First-principles data

| compound | system | functional | remark | log10 of the forward rate constant in s⁻¹ (200 °C) | log10 of the forward rate constant in s⁻¹ (300 °C) | log10 of the forward rate constant in s⁻¹ (400 °C) | log10 of the reaction probability per collision from the gas (300 °C, if the layer doesn't block it) |
|---|---|---|---|---|---|---|---|
| reaction Mo((CH3)3CN)2(N(CH3)2)2* → Mo((CH3)3CN)2(CH3NCH2)(N(CH3)2)* + H* on Mo(110) precovered with 3.4 N(CH3)2 per nm² | surface cell area 1.75 nm² | harmonic transition-state theory on optB88-vdW//rev-vdW-DF2 | the same calculation in rev-vdW-DF2 missed its lab check on clean surfaces' barriers; the layer rearranges into a higher form than its reference, and a lower one may exist; may be too fast, as any rise to the separated fragments isn't counted | -7.3 | -5.1 | -3.6 | -16.8 |